Simulation summary

Calculations on a C atom (bonded to 3 H and Al) of intact adsorbed AlMeCl2 on hydroxylated (0001) surface of α-Al2O3 with a bridging OH density of 15.3 nm⁻² (adsorbed at a surface density of 0.73 × 10¹⁴ per cm²) with PBEsol ΔSCF on r2SCAN+rVV10 geometries (remark: not checked against measurements) yield a core-level C 1s binding-energy shift (relative to C bonded to 3 H and Al in gaseous AlMeCl2) of -2.59 eV.
With ωB97M-V/SMD//B3LYP-D4, we obtain for Nb–N bond scission by H3PO4(aq) in the NbO(OH)2-NHNbO(OH)2 cluster model of an oxidized Nb nitride surface (extra explicit waters: 3, etchant: 1 M, path: new group binds to the metal first) (remark: this method missed its lab check; includes the metal's uptake of water; the metal may hold too few waters; forms with a further bridge, which can be much lower, were left out) an electronic energy of the third intermediate relative to the separated reactants (with the bond whole and a new group other than water on the metal) of -182.0 kJ/mol, an electronic energy of the fourth transition structure (breaking of the Nb–N bond) measured from the reactants at infinite separation of -153.8 kJ/mol and an E_elec(PC) rel. to isolated reactants of -220.5 kJ/mol.
With r2SCAN+rVV10, we obtain for the etch step (*Si)(*SiF)2SiF + H2O(g) → (*Si)(*SiF)SiF(OH) + *SiHF (H2O breaking the Si-Si chain bond) on Si(110) with a monolayer of F (one on each outermost Si atom) (cell area 1.25 nm²) a Si-O distance at the transition state (a bond that the reaction forms) of 1.67 Å, a Si-H distance at the transition state (a bond that the reaction forms) of 1.74 Å, an oxygen–hydrogen separation in the transition state for the bond that breaks of 2.19 Å, a TS bond distance of the Si–Si bond cleaved in the reaction of 2.54 Å and a TS imag. freq. (lower limit) of 1315 1/cm.
Calculations on NH(ads) on clean Ir(111) (undissociated, 0.98 molecules/nm²) with vdW-DF2 (remark: the same calculation in r2SCAN+rVV10 missed its lab check) yield an adsorption energy, negative when adsorption is favourable of -3.97 eV.
Calculations on the reaction [CHO2]* + Hf(NMe2)4 → NMe2* + [CHO2]Hf(NMe2)3 (Hf(NMe2)4 = tetrakis(dimethylamido)hafnium) at a full inhibitor layer of HCOOH (bound by HCOOH + NH2* → CHO2* + NH3; 4.3 per nm²) on amorphous Si3N4 with 4.3 NH2 and 4.3 NH per 100 Å² of surface (10 Pa gas pressure, 1.16 nm² cell) with transition-state theory on ωB97M-V//r2SCAN+rVV10 (remark: not checked against measurements; an unconfirmed saddle; its edge-sharing tetrahedra may be unusually reactive; one patch of a glass that a learned potential made; other bonds change too; the slab has a lower form; with estimated vibrations) yield a log10 of the surface reaction rate constant relative to the adsorbed state, k in s⁻¹, T = 250 °C of 4.1.
With r2SCAN + a Boltzmann size-effect model, we obtain for A15 AlMo3 [Pm-3n] ((001)-oriented single crystal, current direction [100], completely diffuse boundary scattering at the surfaces) (remark: not checked against measurements; its bulk resistivity comes from a calculation that missed its lab check) a 295 K resistivity of a 5 nm-thick film of 41.8 micro-ohm cm, a 295 K resistivity of a 10 nm-thick film of 31.1 micro-ohm cm and a 295 K resistivity of a 20 nm-thick film of 25.7 micro-ohm cm.
Calculations on a Zn atom (bonded to 4 O at 1.90 to 2.01 Å) in amorphous InGaZnO4 of low density (5.24 g/cm³) (defect-free, quenched sample 3) with HSE06 on r2SCAN geometries (remark: such values missed their lab check; a learned potential made the glass) yield an electric quadrupole interaction constant C_Q(⁶⁷Zn) of -15.7 MHz.
Calculations on a hydroxyl's O at interstitial H (charge +1) in amorphous 3:1:1 indium-gallium-zinc oxide with r2SCAN with a full core hole (remark: such values missed their lab check; a learned potential made the glass; some sites include a lasting rearrangement of the glass) yield an arithmetic mean of the oxygen K-edge onsets of 16 sites (defined at 0.25 Mb, 1 eV spectral broadening, energy axis calibrated with the measured ZnO peak) of 533.24 eV, a 16-site minimum of the O K-shell photoabsorption threshold Eth (0.25 Mb crossing, 1 eV smearing, calibrated to the experimental ZnO peak position) of 532.61 eV, a maximum O K-edge absorption onset over 16 sites (cross-section threshold 0.25 Mb, 1 eV broadening, calibrated to the measured ZnO peak) of 534.00 eV, a 1σ scatter of the O K-edge XAS onset over 16 sites of 0.37 eV, a 16-site mean of the normalised first moment M1/M0 of the O K-edge XAS (528–548 eV integration window, 1 eV broadening, calibrated against the measured ZnO peak) of 539.22 eV and a lowest O K-edge XAS centroid among 16 sites (528–548 eV window, 1 eV broadening, aligned to the experimental peak of ZnO) of 538.78 eV.
Calculations on the initial uptake of methoxo(methyl)bis(methylcyclopentadienyl)hafnium after the inhibitor bis(dimethylamino)dimethylsilane (100 Pa; a full layer wherever it stays) on clean W(110) vs. amorphous SiO2 with 4.1 OH/nm² (precursor partial pressure 10 Pa) with transition-state theory on optB88-vdW//r2SCAN+rVV10 (no better than guessing on published processes) (remark: r2SCAN+rVV10 missed its lab check on sticking probabilities; first steps on ideal surfaces, not a film's selectivity; one patch of a glass that a learned potential made; the reference surface relaxed to a lower form; the slab has a lower form; this approach missed its lab check on selectivity; uptake on SiO2 may be too high; uptake on W(110) may be too high) yield a lg of the substrate-to-substrate uptake rate ratio, W(110) divided by SiO2, T = 150 °C of -1.4, a lg of the substrate-to-substrate uptake rate ratio, W(110) divided by SiO2, T = 250 °C of -1.6 and a lg of the substrate-to-substrate uptake rate ratio, W(110) divided by SiO2, T = 350 °C of -1.7.
With RPBE at r2SCAN's lattice, we obtain for B on Si's site next to a vacancy of Si in zinc-blende SiGe [F-43m] (an ordered alloy, charge -1, Cs symmetry) (remark: another spin is lower in r2SCAN) a mean bond length d_B–Ge from the defect B to its 3 nearest Ge atoms (64-atom host supercell, 1×1×1 k-mesh) of 2.127 Å.
Calculations on the gas-phase ion-pair formation e⁻ + Sn(OH)(dmap) → Sn(dmap)⁺ + OH⁻ + e⁻ (dmap: 1-dimethylamino-2-propoxo) with PBE0-D3(BJ)//ωB97X-D3(BJ) (remark: not checked against measurements) yield a thermodynamic energy threshold E_thr at 0 K of 7.79 eV.
With rev-vdW-DF2, we obtain for HfCp2Me2 adsorbed on bare Mo(110) (coverage 0.89 per nm², intact) (remark: the same calculation in r2SCAN+rVV10 missed its lab check; partly dissociated, with a bond stretched by over 18%; at best metastable, as a reacted form is lower in r2SCAN+rVV10) an adsorption energy, negative when adsorption is favourable of -2.45 eV.
Calculations on an ordered monolayer of the carboxylic acid C7H6O2 (R-COOH → RCOO* + ½ H2, R = phenyl) on bare Cu(100) (4.51 molecules per nm², 2 per cell) with rev-vdW-DF2 (remark: this kind of calculation missed its lab check) yield a height of the monolayer's topmost atom above that of the uncoated surface, excluding hydrogen atoms of 6.7 Å.
With CCSD(T)//ωB97X-D3(BJ), we obtain for the EI fragmentation MoCl3(NH2) + e⁻ → [NH2]⁺ + MoCl3 + 2e⁻ (gas phase) (remark: not checked against measurements) a thermodynamic energy threshold E_thr at 0 K of 14.20 eV.
Calculations on a perovskite-type SrTiO3/BaZrO3 superlattice with (110) interfaces (3 and 1 cation planes in turn, stress-free, space group Pmc21, pseudocubic axes a ≤ b) with PBEsol (remark: the same calculation in PBEsol on the r2SCAN+rVV10 structure missed its lab check; its symmetry isn't settled) yield an optical dielectric constant along the a axis of 5.74, an optical dielectric constant along the b axis of 5.74 and an ε∞ along c of 5.23.
Calculations on an Ir atom occupying a Si lattice site (Ir_Si) in 4H-silicon carbide [P6_3mc] (hexagonal Si site, spin moment 0 μB in charge state +1 and 1 μB in charge state 0) with HSE06 (remark: from an extrapolated curve; such barriers missed their lab check, and real ones can be far lower) yield a classical electron capture barrier at charge +1 from the configuration coordinate diagram of 0.97 eV.